Calculated properties

Q: What does r2SCAN give for Sc2SnAs in Cmcm?
A: The reflectivity (450 nm) is 42 %, the reflectivity (550 nm) is 45 %, the reflectivity (633 nm) is 46 % and the reflectivity (650 nm) is 46 %.

Task: estimate the r2SCAN result for MnPd14Ga in P4/mmm.
Answer: mean atomic volume 15 Å3/atom